Simulation summary

formula	case	theory	remark	result
α-quartz SiO2(10-10) with 7.6 vicinal silanols per nm²	etch step (*O)3Si(OH) + HF(g) → (*O)3SiF + H2O(g) (HF replacing OH), 1.31 nm² cell	HSE06-D3(BJ)//r2SCAN+rVV10 with a ωB97M-V cluster correction	not checked against measurements	initial-state adsorption energy Ead (negative for binding) -0.61 eV; ΔE_rxn with reactants and products at infinite separation 0.05 eV; ΔE_rxn from isolated reactants to adsorbed products (before desorption) -0.73 eV; desorption energy E_des of the volatile product 0.77 eV
silicon (100)-(2×1) with a single fluorine on each dimer atom	etch step F2(g) → F (on a further Si) + F (on its neighbour Ge and a further Si), with the surface's Ge-Si parted (the first reaction of F2 near the Si-Ge back bond of (*Ge)2SiF2; once the site has reacted with 1 F2; Ge in place of two of the site's Si neighbours), 1.18 nm² cell	rev-vdW-DF2//r2SCAN+rVV10	not checked against measurements	binding energy of the reactant on the surface before reaction (negative if bound) -0.10 eV; reaction energy ΔEr from the isolated reactants to the product -5.47 eV